DFT-r2SCAN gives Ti2Fe3Ge2 in R3m a total magnetic moment per atom of 0.28 μB/atom.

r2SCAN+rVV10 predicts that SrLaCu$_2$ in R3m has a total magnetic moment per atom of 0.00 μB/atom.

DFT-r2SCAN predicts that Mn$_2$Fe$_3$Al$_3$ in Immm has a total magnetic moment per atom of 0.00 μB/atom.

DFT-r2SCAN gives Mn$_5$Fe in Cmmm a total magnetic moment per atom of 0.00 μB/atom.